Within ωB97M-V/SMD//B3LYP-D4 with no outer waters, aqueous [WO2(C7H4O3)(OH)(H2O)]⁻ (distorted octahedral, singlet, ligand bound by 1 carboxyl O and 1 phenolic O; ligand, in any protonation state: salicylate) is found to have a Wiberg bond order between tungsten and the coordinated carboxyl oxygen of 0.53, a Wiberg bond index between W and the ligand's phenolic O of 0.48, a lowest W–oxo Wiberg bond index of 1.59, a largest Wiberg bond order between W and an oxo ligand of 1.64, a Wiberg bond order of the W–hydroxide bond of 0.77 and a W–OH2 Wiberg bond index of 0.16.